crystal & symmetry & system & theory & remark & result \\
\hline
LuAlSi & Cmcm & - & r²SCAN & - & density of states within about 0.4 eV of the Fermi energy 0.272 states/eV per atom \\
BaCaAu2As2 & P-3m1 & - & MACE-MPA-0 (machine-learned potential) & - & bulk modulus 50 GPa \\
In$_2$AlP$_3$ & P2$_1$ & $\mathrm{V_{In}}^{×}$ defect (site 1 of 2), 24 atoms per supercell & SCAN0 & doubtful: the moment doesn't fit the electron count, so bands are partly filled on this k-mesh & theoretical maximum gap around the Fermi energy 1.367 eV; theoretical E$_{gap}$ (HOMO-LUMO) 0.000 eV; total magnetization of the cell 1.5 μB; largest atomic spin magnetic moment 0.340 μB \\
CaTi$_2$WO$_8$ & C2/m & - & MGGAC & - & m$_h$* (harmonic average over directions) 2.099 m_e \\
WPd$_2$ & Immm & $\mathrm{Pd_{W}}^{×}$ defect, 27-atom supercell, Pd-rich conditions & r²SCAN & - & formation energy E$_f$ -0.02 eV \\
BaHfAs$_2$O$_8$ & P$\bar{3}$ & $\mathrm{Bi_{As}}$ defect, 16.7% Bi doping & HSE12 & - & theoretical maximum gap around the Fermi energy 4.323 eV; theoretical E$_{gap}$ (HOMO-LUMO) 4.323 eV \\
MoP & P3m1 & $\mathrm{Cd_{Mo}}$ defect, site fraction 1/18 & vdW-DF3-opt1 & - & density of states within about 0.4 eV of the Fermi energy 0.392 states/eV per atom \\
TaNb$_4$Si$_3$ & I4/mcm & (101)-oriented surface, 9.0 Å thin film & PBEsol & - & specific surface energy 2.45 J m⁻² \\